DFT results

Rb3Lu3Te2S4 [P-3m1] | DFT-HSE06 | calculated smallest direct band-gap energy E_g,dir: 1.82 eV
rock salt YN | DFT-PBE | shear elastic modulus: 121 GPa | elastic modulus: 289 GPa